W3Rh5 [Amm2], Re substituting for W (site 1 of 3), 1 in 12
functional: r2SCAN
substitution energy: 0.23 eV

Pb₂Bi₂S₃Po₂ [P-3m1], Sb substituting for Po, 1 in every 8 substituted
functional: r2SCAN+rVV10+SOC
remark: doubtful: it includes the strain energy of another functional's geometry
substitution energy: 0.54 eV

ordered Sn₀.₄Si₀.₆ [Cm], Sb substituting for Sn (site 1 of 4), 1 in every 12 substituted
functional: rVV10
remark: doubtful: it includes the strain energy of another functional's geometry
substitution energy: 0.65 eV

Hf₄AuGaN₂ [P-6m2], Fe substituting for Ga, 1 in every 4 substituted
functional: r2SCAN
remark: doubtful
substitution energy: 1.82 eV

Ti₂AlN [P6₃/mmc], Si substituting for Al, 1 in every 8 substituted
functional: r2SCAN
substitution energy: -0.07 eV

Pt3AgCu8 [Pmmm], Cd substituting for Cu (site 4 of 5), 1 in 32
functional: r2SCAN
substitution energy: -0.04 eV

Al₆P₅Sb [C2], S substituting for Sb, 1 in every 4 substituted
functional: optB88-vdW
remark: doubtful: it includes the strain energy of another functional's geometry
substitution energy: -1.24 eV

cubic CrN, Au substituting for Cr, 1 in every 16 substituted
functional: HSE06
remark: not the ground state; doubtful: the cell isn't fully relaxed
substitution energy: 6.88 eV